First-principles data

Formula & Symmetry & Functional & Result \\
\hline
C18H13BrN2O & P-1 & r2SCAN+SOC & valence spin splitting 0.00 meV; valence spin splitting coefficient α 0.00 eV Å; conduction spin splitting 0.00 meV; conduction spin splitting coefficient α 0.00 eV Å \\
tetragonal Mg2Cd3TeS4 & I-4m2, no. 119 & r2SCAN+rVV10 & electron mass (in the ab plane) 0.20 m_e; electron mass (along c) 0.20 m_e \\
Mg2(BO3)F & Pnma & r2SCAN meta-GGA & formation energy -3.10 eV/atom \\
orthorhombic CdZn3O4 & Pmn21, no. 31 & r2SCAN meta-GGA & mean Bader basin volume (Cd) 16.4 Å³; mean Bader basin volume (Zn) 10.7 Å³; mean Bader basin volume (O) 13.5 Å³ \\
hexagonal MgFe2Al9 & P6/mmm, no. 191 & r2SCAN meta-GGA & mean Bader charge (Mg) 1.39 e; mean Bader charge (Fe) -4.32 e; mean Bader charge (Al) 0.81 e \\
monoclinic MoC3OS2Cl7 & Pc, no. 7 & r2SCAN+U+rVV10 & magnetic moment 0.07 μB/atom \\
cubic Rb2PbMnCl6 & Fm-3m, no. 225 & r2SCAN+U+rVV10 & formation energy -1.80 eV/atom \\
BaCaGa2 & Pnma & r2SCAN meta-GGA & unscreened plasma energy of free electrons 1.27 eV; least unscreened plasma energy over polarisations 1.08 eV; lowest plasmon 10.56 eV; sunlight absorbed by an opaque piece 51 %; daylight through a 10 nm film 27 %; width of hyperbolic range 0.00 eV \\
tetragonal Rb2SnI2Cl2 & I4/mmm, no. 139 & r2SCAN+rVV10 & electron mass (in the ab plane) 0.24 m_e; electron mass (along c) 2.8 m_e \\
monoclinic NaTlNpCl5 & C2/c, no. 15 & r2SCAN+rVV10 shifted to the HSE06 gap & refractive index at 589 nm (at 3° from c) 1.73; refractive index at 589 nm (along b) 1.76; refractive index at 589 nm (nearly perpendicular to the bc plane) 1.78 \\
Mn3ReO6 & P1 & r2SCAN+U & magnetic moment 0.10 μB/atom \\
Na3Mn2InSe6 & C2/m & r2SCAN meta-GGA & quadrupole coupling size (In) 16.9 MHz; highest NQR line (In) 2.82 MHz \\